compound & symmetry & functional & area-weighted surface energy of the Wulff shape (MLIP-relaxed slabs, no DFT relaxation) [J/m²] & area fraction of the dominant facet family in the Wulff shape (MLIP-relaxed slabs, no DFT relaxation) [%] & flatness of the equilibrium crystal shape from slabs relaxed with a machine-learning potential rather than DFT & Wulff shape elongation (MLIP-relaxed slabs, no DFT relaxation) & sphericity Ψ of the Wulff construction from slabs optimized with a machine-learned interatomic potential and not with DFT \\
\hline
Cs3Ga13As10 & R-3 & a learned potential, on slabs that it relaxed and DFT didn't & 0.68 & 20 & 1 & 1.02 & 0.97 \\